Calculated properties

r2SCAN+rVV10 gives Ba3Mg2As4 (C2/m) a shear modulus of 28.4 GPa, a Young's modulus of 70.3 GPa, a Poisson ratio of 0.24, a density of 4.79 g/cm³, a hydrostatic bulk modulus of 44.3 GPa and a universal anisotropy index of 0.27.
Measurements on CsReO4 (Pnma) find a density of 4.99 g/cm³ (orthorhombic H0_4). r2SCAN meta-GGA predicts that pseudo-scheelite CsReO4 has a shear modulus of 7.5 GPa, a Young's modulus of 19.4 GPa, a Poisson ratio of 0.30, a density of 5.15 g/cm³, a hydrostatic bulk modulus of 15.8 GPa and a universal anisotropy index of 0.56.
r2SCAN meta-GGA gives As1 Ta1 Zr1 (Pnma) a shear modulus of 94.4 GPa, a Young's modulus of 240 GPa, a Poisson ratio of 0.27, a density of 10.6 g/cm³, a hydrostatic bulk modulus of 174 GPa and a universal anisotropy index of 0.51.
r2SCAN meta-GGA predicts that As1 Hf1 Nb2 (Cmcm) has a shear modulus of 86.9 GPa, a Young's modulus of 223 GPa, a Poisson ratio of 0.28, a density of 9.94 g/cm³, a hydrostatic bulk modulus of 169 GPa and a universal anisotropy index of 0.08.
r2SCAN meta-GGA gives Au6 Ba2 La1 (P6/mmm) a shear modulus of 16.1 GPa, a Young's modulus of 44.4 GPa, a Poisson ratio of 0.38, a density of 11 g/cm³, a hydrostatic bulk modulus of 54.3 GPa and a universal anisotropy index of 0.87.
r2SCAN+rVV10 predicts that C6H4CuN6O2 (P2_1/m) has a shear modulus of 9.0 GPa, a Young's modulus of 24.1 GPa, a Poisson ratio of 0.34, a density of 1.95 g/cm³, a hydrostatic bulk modulus of 20.3 GPa and a universal anisotropy index of 10.
r2SCAN+rVV10 predicts that As3 Nb1 O1 Sr3 (Pnma) has a shear modulus of 23.1 GPa, a Young's modulus of 60.0 GPa, a Poisson ratio of 0.30, a density of 4.48 g/cm³, a hydrostatic bulk modulus of 48.5 GPa and a universal anisotropy index of 0.88.
r2SCAN meta-GGA gives Ti4In2BN (P-3m1) a shear modulus of 88.0 GPa, a Young's modulus of 215 GPa, a Poisson ratio of 0.22, a density of 6.07 g/cm³, a hydrostatic bulk modulus of 129 GPa and a universal anisotropy index of 0.03.
r2SCAN meta-GGA gives N1 Ta3 Zr3 (Fd-3m) a shear modulus of 55.9 GPa, a Young's modulus of 150 GPa, a Poisson ratio of 0.34, a density of 11 g/cm³, a hydrostatic bulk modulus of 160 GPa and a universal anisotropy index of 0.16.
r2SCAN meta-GGA predicts that Al1 Pt6 Zr1 (P4/mmm) has a shear modulus of 92.4 GPa, a Young's modulus of 246 GPa, a Poisson ratio of 0.33, a density of 17.3 g/cm³, a hydrostatic bulk modulus of 242 GPa and a universal anisotropy index of 0.44.
r2SCAN meta-GGA gives Al8 Co1 Fe2 (C2/m) a shear modulus of 68.7 GPa, a Young's modulus of 170 GPa, a Poisson ratio of 0.24, a density of 4.08 g/cm³, a hydrostatic bulk modulus of 109 GPa and a universal anisotropy index of 0.44.
r2SCAN meta-GGA gives Ce2Rh3Si5 (Ibam) a shear modulus of 70.8 GPa, a Young's modulus of 182 GPa, a Poisson ratio of 0.28, a density of 7.16 g/cm³, a hydrostatic bulk modulus of 139 GPa and a universal anisotropy index of 0.33.
r2SCAN+rVV10 predicts that S3 Sr1 Te1 (P2_12_12_1) has a shear modulus of 20.1 GPa, a Young's modulus of 50.5 GPa, a Poisson ratio of 0.26, a density of 4.14 g/cm³, a hydrostatic bulk modulus of 31.5 GPa and a universal anisotropy index of 0.97.
r2SCAN meta-GGA predicts that SrPdP (P63/mmc) has a shear modulus of 36.5 GPa, a Young's modulus of 95.2 GPa, a Poisson ratio of 0.30, a density of 5.65 g/cm³, a hydrostatic bulk modulus of 77.4 GPa and a universal anisotropy index of 0.29.
r2SCAN meta-GGA predicts that Mg4 Si3 Sr1 (P4/mmm) has a shear modulus of 46.7 GPa, a Young's modulus of 110 GPa, a Poisson ratio of 0.18, a density of 2.54 g/cm³, a hydrostatic bulk modulus of 57.3 GPa and a universal anisotropy index of 0.06.
r2SCAN meta-GGA gives Rh2AgSn (Fm-3m) a shear modulus of 60.9 GPa, a Young's modulus of 164 GPa, a Poisson ratio of 0.35, a density of 11.3 g/cm³, a hydrostatic bulk modulus of 182 GPa and a universal anisotropy index of 1.3.
r2SCAN meta-GGA predicts that cubic CdO2 (Pa-3) has a shear modulus of 39.4 GPa, a Young's modulus of 107 GPa, a Poisson ratio of 0.36, a density of 6.39 g/cm³, a hydrostatic bulk modulus of 126 GPa and a universal anisotropy index of 0.08.
r2SCAN+rVV10 gives C18H10Ca2CuO14 (P-1) a shear modulus of 19.0 GPa, a Young's modulus of 47.2 GPa, a Poisson ratio of 0.24, a density of 2.17 g/cm³, a hydrostatic bulk modulus of 25.8 GPa and a universal anisotropy index of 3.2.
r2SCAN meta-GGA predicts that Ba3 Ga4 Ru4 (I-43m) has a shear modulus of 26.1 GPa, a Young's modulus of 69.8 GPa, a Poisson ratio of 0.34, a density of 7.33 g/cm³, a hydrostatic bulk modulus of 70.7 GPa and a universal anisotropy index of 0.70.
r2SCAN+rVV10 gives Fe2 K3 Se4 (Pnma) a shear modulus of 13.5 GPa, a Young's modulus of 34.2 GPa, a Poisson ratio of 0.27, a density of 3.67 g/cm³, a hydrostatic bulk modulus of 24.7 GPa and a universal anisotropy index of 0.05.
r2SCAN meta-GGA predicts that Ca3IrC4 (C2/m) has a shear modulus of 31.6 GPa, a Young's modulus of 83.0 GPa, a Poisson ratio of 0.31, a density of 4.64 g/cm³, a hydrostatic bulk modulus of 72.2 GPa and a universal anisotropy index of 3.0.
In experiments on In2 Te3 (β, F-43m), the density is 5.73 g/cm³ (300 K). r2SCAN+rVV10 gives In2 Te3 (C2/m) a shear modulus of 5.2 GPa, a Young's modulus of 14.4 GPa, a Poisson ratio of 0.38, a density of 5.70 g/cm³, a hydrostatic bulk modulus of 17.5 GPa and a universal anisotropy index of 15.
r2SCAN meta-GGA gives Fe1 P2 Zr6 (P-62m) a shear modulus of 64.6 GPa, a Young's modulus of 165 GPa, a Poisson ratio of 0.28, a density of 6.55 g/cm³, a hydrostatic bulk modulus of 123 GPa and a universal anisotropy index of 0.24.
r2SCAN meta-GGA gives Ca1 Ga2 Ge2 Sr2 (Immm) a shear modulus of 32.2 GPa, a Young's modulus of 78.4 GPa, a Poisson ratio of 0.22, a density of 4.48 g/cm³, a hydrostatic bulk modulus of 45.5 GPa and a universal anisotropy index of 0.43.
r2SCAN meta-GGA predicts that Y4FeGe8 (Pmm2) has a shear modulus of 48.5 GPa, a Young's modulus of 121 GPa, a Poisson ratio of 0.25, a density of 6.18 g/cm³, a hydrostatic bulk modulus of 78.4 GPa and a universal anisotropy index of 0.60.
r2SCAN meta-GGA predicts that clathrate-I Sr4Si23 has a shear modulus of 48.6 GPa, a Young's modulus of 122 GPa, a Poisson ratio of 0.26, a density of 3.07 g/cm³, a hydrostatic bulk modulus of 85.2 GPa and a universal anisotropy index of 0.00.
r2SCAN+rVV10 gives Sb1 Sc1 Se3 (R3m) a shear modulus of 23.1 GPa, a Young's modulus of 57.6 GPa, a Poisson ratio of 0.25, a density of 5.26 g/cm³, a hydrostatic bulk modulus of 36.0 GPa and a universal anisotropy index of 1.0.
r2SCAN meta-GGA gives Ag2 Cu1 In3 Mg3 (P-62m) a shear modulus of 28.4 GPa, a Young's modulus of 74.7 GPa, a Poisson ratio of 0.31, a density of 6.60 g/cm³, a hydrostatic bulk modulus of 65.0 GPa and a universal anisotropy index of 0.52.
Measurements on Ge2 Na2 Se6 Zn1 (I4/mcm) find a density of 4.303 g/cm³ (tetragonal, X-ray density). r2SCAN+rVV10 predicts that Ge2 Na2 Se6 Zn1 (I4/mcm) has a shear modulus of 12.9 GPa, a Young's modulus of 32.4 GPa, a Poisson ratio of 0.26, a density of 4.32 g/cm³, a hydrostatic bulk modulus of 21.2 GPa and a universal anisotropy index of 1.8.
r2SCAN meta-GGA predicts that Y2CuGe2 (C2/m) has a shear modulus of 58.0 GPa, a Young's modulus of 144 GPa, a Poisson ratio of 0.24, a density of 6.36 g/cm³, a hydrostatic bulk modulus of 91.4 GPa and a universal anisotropy index of 0.36.
r2SCAN meta-GGA gives Ba2 F2 O1 (Ibam) a shear modulus of 13.1 GPa, a Young's modulus of 35.2 GPa, a Poisson ratio of 0.34, a density of 4.62 g/cm³, a hydrostatic bulk modulus of 29.8 GPa and a universal anisotropy index of 2.5.
Measurements on Os2 U1 (MgCu2 type (C15), Fd-3m) find a density of 19.42 g/cm³ (297 K, X-ray powder diffraction). r2SCAN meta-GGA predicts that Os2 U1 (P6_3/mmc) has a shear modulus of 28.7 GPa, a Young's modulus of 82.7 GPa, a Poisson ratio of 0.44, a density of 19.3 g/cm³, a hydrostatic bulk modulus of 224 GPa and a universal anisotropy index of 0.95.